Computed values

[LAK on r2SCAN geometries] amorphous 5:1:6 indium-gallium-zinc oxide, O atom (bonded to 1 In and 3 Zn; 3.30 Å from the defect) at an O vacancy with one H 2.4 Å away (charge -1; as H on metal; the missing O was bonded to 1 In and 2 Zn; the metals nearest to the vacant site are Zn at 1.5 Å, Zn at 1.6 Å, In at 2.4 Å, Zn at 2.8 Å and Zn at 2.9 Å) (remark: such values missed their lab check; a learned potential made the glass; it may ionize in a larger cell; metals trap two of the electrons, and in HSE06 such forms are almost never as stable as charge +1): C_Q(¹⁷O) = 1.59 MHz
[r2SCAN+rVV10] initially bare ZrN(100), after adsorbing 1.2 Cl per nm², 0.84 nm² cell: Q_Bader (mean, before modification) of surface Zr that ends up bonded to 1 added Cl = 1.99 e, mean Bader charge of surface Zr bonded to 1 added Cl, after modification = 2.21 e, average backbond length to N before the modification for surface Zr bound to 1 of the added Cl (intact backbonds only) = 2.268 Å, ⟨d(Zr–N)⟩ of the intact back bonds after modification for surface Zr bonded to 1 of the added Cl atoms = 2.306 Å
[DD-PBE0 on r2SCAN+rVV10 geometries] periodic (101) heterostructure of rutile-structured TiO2 and HfO2, P21/c symmetry, alternating blocks of 3 and 1 cation planes, mechanically free (remark: not checked against measurements; the rutile cell can't hold a distortion that may lower it): theoretical band gap = 3.34 eV
[r2SCAN on HSE06 geometries] ordered Hf0.5Zr0.5O2 (Pc), complex of an aluminum-on-hafnium substitution and a tantalum-on-hafnium substitution, polar orthorhombic phase, Hf and Zr in alternate (001) planes, charge +1, spin 1/2, about C1 symmetry, nucleus: Zr with 7 O at 2.01 to 2.37 Å, 2.37 Å from the atom with the most spin (remark: the isotropic part lacks core polarization; in a test radical the isotropic part was over 25% off the all-electron value): ⁹¹Zr anisotropic hyperfine coupling constant b (A∥ = a + 2b) = -0.51 MHz